Calculations on CH_ads → C$_{ads}$ + H_ads on Rh(111) (C precoverage = 4.0 nm⁻²) (slab area 1.01 × 10⁻¹⁴ cm² per cell) with RPBE//rev-vdW-DF2 yield an activation barrier relative to the adsorbed reactant of 1.38 eV, a reverse reaction barrier with respect to separately adsorbed products of 0.57 eV and an E$_{TS}$(covered) − E$_{TS}$(clean), both relative to the gas phase of 0.53 eV.
With rev-vdW-DF2, we obtain for cleavage of chlorine from surface-bound AlCl3I, with AlCl2I and Cl both staying adsorbed, on θ-CuAl2(001) terminated by aluminum (remark: this method missed its lab check) an activation barrier relative to the adsorbed reactant of 0.20 eV.
Calculations on the reaction MoO2F* → MoO2* + F* on Mo(321) with optB88-vdW//rev-vdW-DF2 (remark: the same calculation in rev-vdW-DF2 missed its lab check) yield an activation barrier relative to the adsorbed reactant of 0.20 eV.
With r²SCAN+rVV10//rev-vdW-DF2, we obtain for the dissociation of Ru(acac)2* into Ru(CH$_{3}$C(O)CHC(CH$_{2}$)O)(acac)* and H* on the Ru(0001) surface (acac: acetylacetonate) (remark: the same calculation in rev-vdW-DF2 missed its lab check) an activation barrier relative to the adsorbed reactant of 0.16 eV.